Simulation summary

transition-state theory on r²SCAN+rVV10 (no better than guessing on published processes) predicts that the initial uptake of (cyclopentadienyl)tris(dimethylamido)hafnium with no inhibitor on bare Cu(111) versus amorphous Si3N4 with 4.3 F and 4.3 NH per nm² (precursor at 10 Pa) (remark: this method missed its lab check on sticking probabilities; first steps on ideal surfaces, not a film's selectivity; one patch of a glass that a learned potential made; the limits are for a further step that takes 1 s or no time; the slab has a lower form; this approach missed its lab check on selectivity; uptake on Cu(111) may be too high; uptake on fluorinated Si3N4 may be too low) has a lower limit of log10 of the uptake rate on Cu(111) over that on fluorinated Si3N4 (150 °C) of 2.3, a lower limit of log10 of the uptake rate on Cu(111) over that on fluorinated Si3N4 (250 °C) of 3.6, a lower limit of log10 of the uptake rate on Cu(111) over that on fluorinated Si3N4 (350 °C) of 4.0, a upper limit of log10 of the uptake rate on Cu(111) over that on fluorinated Si3N4 (150 °C) of 5.5, a upper limit of log10 of the uptake rate on Cu(111) over that on fluorinated Si3N4 (250 °C) of 6.2 and a upper limit of log10 of the uptake rate on Cu(111) over that on fluorinated Si3N4 (350 °C) of 6.1.